DFT results

1. 4H-SiC (P6_3mc), S_C-N_i complex, 4H polytype, charge -1, on the C site with 4 Si at 1.88 to 1.90 Å: DFT (r2SCAN) (remark: such values missed their lab check) average initial-state C 1s core-level shift (CLS, binding-energy scale) from pristine bulk for 2 atoms in the shell 2.7 Å from the defect center, lower in value of the shell's 2 environments -1.11 eV, mean C 1s BE shift vs. defect-free bulk in the initial-state approximation (2 atoms 2.7 Å from the defect centre, higher-valued of 2 groups at this distance) -1.04 eV, initial-state C 1s core-level shift ΔE_B with respect to the perfect crystal for the atom at 3.6 Å from the defect centre -1.18 eV, average change in carbon 1s binding energy from its perfect-crystal value for 2 atoms 3.8 Å from the defect center (initial-state approximation) -0.06 eV, initial-state C 1s core-level shift ΔE_B with respect to the perfect crystal for the atom at 4.1 Å from the defect centre -0.13 eV, average change in carbon 1s binding energy from its perfect-crystal value for 2 atoms 4.6 Å from the defect center (initial-state approximation) -0.69 eV